First-principles data

- HfB2 (P6/mmm), Rh migration by the interstitial mechanism: optB86b-vdW on r²SCAN geometries (remark: not checked against measurements) barrier to migration parallel to the (001) plane 2.93 eV, E_m (3D), upper bound 3.55 eV, true interstitial energy above the ground-state configuration on a host lattice site 2.61 eV, interstitial migration energy E_m along a path that never takes a substitutional site 0.32 eV
- amorphous Ga2O3, Ga atom (bonded to 5 O; 3.63 Å from the defect) at interstitial H (charge +1; as a hydroxyl; nearest metals Ga at 2.3 Å, Ga at 2.4 Å, Ga at 2.7 Å, Ga at 2.7 Å and Ga at 3.0 Å): LAK on r²SCAN geometries (remark: such values missed their lab check; a learned potential made the glass) ⁷¹Ga quadrupolar coupling constant C_Q -12.4 MHz
- Co_Zr point defect in suspended monolayer 1T-ZrSe₂: rev-vdW-DF2 (remark: depends on the cell's size; a carrier spreads over the cell; not checked against measurements) formation energy when neutral (from hcp Co and hcp Zr) 4.37 eV
- the reactant complex of the gas-phase protolysis Sc(CH3O)Br2 + CH3OH → Sc(CH3O)2Br + HBr, singlet: ωB97M-V//ωB97X-D3(BJ) (remark: not checked against measurements) H(298 K) − ΣH(free reactants, 298 K) -125.1 kJ mol⁻¹